compound  case  method  remark  BE(Ni 2p3/2) relative to the Fermi edge with single-line experimental calibration [eV]
adsorbate-free Ni(111)  surface Ni atom (bonded to 9 Ni, and to Zn of the adsorbate; level with the adsorbate-free surface's top heavy atom; one of 3 alike) beside the adsorbed product of the step ZnEt2 → ZnEt* + Et*, adsorbed at a surface density of 1.20 × 10¹⁴ per cm²  RPBE ΔSCF on r2SCAN+rVV10 geometries  its lab check passed, but had no case like this; its calibration, in a metal, may not carry over; the product may have lower forms; about the mean of a spin-split line  851.90